First-principles data

According to DFT (r2SCAN), a free-standing 1.26 nm diameter [100] nanowire of cubic Mo (molybdenum) [Im-3m, cubic] (25 atoms per repeat, 300 K, current along the wire, by projection on atomic spheres) has a fraction of the ballistic conductance carried by undercoordinated atoms of 76.0 %.